Simulation summary

Ruddlesden-Popper TiSr2O4 (I4/mmm, No. 139) by PBE → shear modulus 74.5 GPa, Young's modulus 187 GPa
Al4Au3U (P4/mmm, No. 123) by r²SCAN → formation energy -0.51 eV/atom